Simulation summary

β-trisilicon tetranitride, Hᵢ⁰, nitrogen-rich, 28 atoms/cell; GGA-PBE; defect formation enthalpy ΔH_f 3.63 eV
ordered Mg₀.₅Cd₀.₅Cl₂ in C2/m, No. 12; optB86b-vdW; hole effective mass (harmonic mean over directions) 1.473 m_0
ordered Zn₀.₅Cd₀.₅Ga₀.₅Al₁.₅O₄ in R3m, No. 160, V_Al⁰, 28-site supercell; r²SCAN; mean radial displacement of the defect's first coordination shell (positive outward) 0.186 Å; maximum host-atom displacement 0.264 Å
ThPt₂Si₂ in P4/nmm, No. 129, (100)-oriented surface, t_film = 6.4 Å; SevenNet-l3i5 (machine-learned potential); surface energy 1.26 J m-2
ScInN2 in R-3m, neutral N vacancy (next to 6 Sc), 32-atom cell; GGA-PBE; computed widest DOS gap near the Fermi level E_F 0.423 eV; computed gap between the highest occupied and lowest unoccupied levels 0.000 eV
rutile stannic oxide, (100)-oriented surface, t_film = 4.8 Å; HSE06@PBE; electron affinity χ 6.02 eV [measured: SnO2 (P42/mnm): electron affinity = 4.5 eV]
hcp lanthanum metal, (0001)-oriented surface, t_film = 6.0 Å; r2SCAN+D3(BJ) (remark: doubtful: it includes the strain energy of another functional's geometry); surface energy 0.79 J m-2
In₅GaN₆ in P31m, No. 157, (101̄0)-oriented surface, t_film = 10.4 Å; r2SCAN+D3(BJ); electron affinity χ 4.71 eV